| Formula | Symmetry | Case | Theory | Remark | Result |
|---|---|---|---|---|---|
| Cd7S2Se3Te2 | R3m | - | Stillinger-Weber (force field) | without LO-TO splitting | highest Γ-point phonon frequency 352 1/cm |
| Ag₂AcLaSe₄ | P2/m | - | SevenNet-l3i5 (machine-learned potential) | - | cell volume per atom 26.8 Å³/atom |
| SrCaAg2Ga2 | P-3m1 | - | MACE-MPA-0 (machine-learned potential) | - | ΔEf -0.39 eV atom⁻¹ |
| MgPb2SnSe4 | C2/m | - | HSE06 | - | theoretical smallest valence-to-conduction band gap at the same k-point 0.966 eV |
| KNbS₂ | P6₃/mmc | - | PET-OMat-S+D3(BJ) (machine-learned potential) | - | ΔEf -1.33 eV atom⁻¹ |
| ScZr₄Cd | Cmmm | - | HSE06 | doubtful: it relaxed to a cell whose proportions differ from the given one's by over 8% | ΔEf -0.05 eV atom⁻¹ |
| GaAlAsSb | P3m1 | - | HSE06 | - | theoretical band-gap energy 0.90 eV |
| wurtzite GaN | P63mc | -1.2% uniaxial strain along [11-20] | PBEsol | - | strain energy Es 1.523 meV/atom; stress along the uniaxial loading direction (positive for tension) -3.512 GPa |
| Mg₂Pd₃Si | R3̄m | - | r2SCAN+rVV10 | - | density of states N(E) averaged over approximately EF ± 0.4 eV 0.250 states/eV per atom |
| Sr2ZnWO6 | I4/m | - | r²SCAN | - | lattice parameter along the a axis 5.575 Å; lattice constant c 8.031 Å; D_calc 6.925 g/cm^3; mean NN distance 2.069 Å |
| ZrCuSn | P6₃mc | - | r²SCAN | - | lattice parameter along the a axis 4.454 Å; lattice constant c 6.557 Å; D_calc 8.062 g/cm^3; mean NN distance 2.691 Å; minimum first-shell distance around Cu 2.614 Å; d_max from Cu to its first coordination shell 2.844 Å |
| WMoSSe₃ | Pmn2₁ | - | r2SCAN+rVV10 | - | cell volume per atom 20.0 Å³/atom |
| SrPdCu4 | F-43m | - | SevenNet-0 (machine-learned potential) | - | lowest zone-centre optic mode frequency (negative when imaginary) 75.69 1/cm |
| ZrAl₂Si | I4/mmm | - | PET-OMAD-S (machine-learned potential) | - | ΔEf -0.54 eV atom⁻¹ |
| Ba2CaPbS4 | P2/m | - | optPBE-vdW | without LO-TO splitting | highest Γ-point phonon frequency 241 1/cm |
| InGa5NPBi4 | Pmm2 | on the lattice of InGa5NPSb4 | MACE-MPA-0 (machine-learned potential) | - | lowest zone-centre optic mode frequency (negative when imaginary) 31.00 1/cm |